[DFT (PBEsol)] 2H-Si0.5Ge0.5: lattice parameter a = 3.900 Å, c-axis lattice parameter = 6.442 Å, crystal density = 3.942 g/cm^3, mean NN distance = 2.393 Å, minimum distance from Si to its nearest neighbors = 2.393 Å, longest Si bond length in the first coordination shell = 2.410 Å
[DFT (PBEsol)] orthorhombic ZrNbTa2Si4 (space group Pmmm, no. 47): lattice parameter a = 3.607 Å, cell parameter along the b axis = 4.665 Å, c-axis lattice parameter = 7.566 Å, crystal density = 8.586 g/cm^3, mean NN distance = 2.602 Å, minimum distance from Si to its nearest neighbors = 2.579 Å